[HSE06+D3] monoclinic Ge₂As₄S₉F₂ (C2/m, no. 12): net magnetization = 0.00 Bohr magnetons per atom
[r2SCAN] orthorhombic TbNiGa₄ (Cmcm, no. 63) (remark: 4f moments left out): net magnetization = 0.00 Bohr magnetons per atom
[r2SCAN] orthorhombic WTc₄CoIr₂ (Amm2, no. 38): net magnetization = 0.00 Bohr magnetons per atom
[r2SCAN] rhombohedral Th₄N₅ (R-3m, no. 166): net magnetization = 0.00 Bohr magnetons per atom
[r²SCAN+rVV10] orthorhombic InGa₃Sb₄ (Pmn2₁, no. 31): net magnetization = 0.00 Bohr magnetons per atom
[r2SCAN] InGaAl2Sb4 (I-42m): net magnetization = 0.00 Bohr magnetons per atom
[r²SCAN+rVV10] IrSbPS4Br3 (P-1): net magnetization = 0.00 Bohr magnetons per atom
[r²SCAN+U] triclinic Ca₂Cu₆Pt₇AuO₂₄ (P-1, no. 2) (remark: the magnetic order is undecided): net magnetization = 0.08 Bohr magnetons per atom
[HSE06] SrBi2O4 (C2/m): net magnetization = 0.00 Bohr magnetons per atom
[r²SCAN+rVV10] CsMgSb (P4/nmm): net magnetization = 0.00 Bohr magnetons per atom
[r2SCAN] tetragonal Fe₄Ga (I4/m, no. 87): net magnetization = 2.08 Bohr magnetons per atom
[r²SCAN+U] VAsO3 (Pnma): net magnetization = 0.40 Bohr magnetons per atom
[r2SCAN] cubic ZrTiN₂ (Fd-3m, no. 227): net magnetization = 0.00 Bohr magnetons per atom
[r2SCAN] tetragonal Fe₁₅Pd₄₄P (P4/m, no. 83): net magnetization = 1.10 Bohr magnetons per atom
[r²SCAN+U] rhombohedral CuVWO₆ (R3, no. 146): net magnetization = 0.00 Bohr magnetons per atom
[r2SCAN] hexagonal Sc₂GaTe (P6₃/mmc, no. 194): net magnetization = 0.00 Bohr magnetons per atom